1. Heusler TiCo2Sn [Fm-3m], neutral Sn-on-Ti antisite, 32-atom cell, from the pure elements: r2SCAN+rVV10 (remark: doubtful: it includes the strain energy of another functional's geometry) defect formation enthalpy ΔHf 2.81 eV
2. TiGeSi2O8 [Immm]: mBJ theoretical widest gap in the density of states around EF 3.013 eV, theoretical ε(lowest unoccupied) − ε(highest occupied) 3.013 eV
3. BaSeS(010) surface [Cc], slab thickness = 7.2 Å: PBE+D3(BJ) CBM depth below vacuum 2.66 eV
4. In3Ga3AlBN8 [Cm]: GGA-PBE formation energy from the elements -0.18 eV/atom